ScTa3 in Fm-3m was studied in WC, where its density of states within about 0.2 eV of the Fermi level equals 1.579 states/eV per atom and its mean Fermi velocity equals 4.034 10⁵ m/s. WTaS4 in P-6m2 was studied in TASK, where its density of states within about 0.2 eV of the Fermi level equals 0.368 states/eV per atom.